alpha-quartz SiO2 in P3221, C on O's site next to interstitial K, charge +1, spin 1, about C1 symmetry, nucleus: K with 6 O at 2.43 to 2.85 Å and 1 C at 2.75 Å, part of the defect, 2.75 Å from the atom with the most spin | HSE06 (remark: the isotropic part lacks core polarization) | A_iso(³⁹K) 6.38 MHz | b for ³⁹K (A∥ = a + 2b) 1.09 MHz
tetragonal SrTiO3 in I4/mcm, Os on Ti's site, net spin 3 μB at charge +1 and 2 μB at charge 0 | HISS (remark: depends on the cell's size; may include a distortion of the host itself; such values missed their lab check) | reorganization energy in charge state +1, from the optimized geometry of charge state 0 0.97 eV | Huang–Rhys factor on the q = +1 potential energy surface, starting from the q = 0 structure 16 | energy of the effective phonon mode at charge +1, 1D configuration coordinate for the +1/0 transition 52 meV | reorganization energy in charge state 0, from the optimized geometry of charge state +1 0.96 eV | Huang–Rhys factor on the q = 0 potential energy surface, starting from the q = +1 structure 15 | energy of the effective phonon mode at charge 0, 1D configuration coordinate for the +1/0 transition 53 meV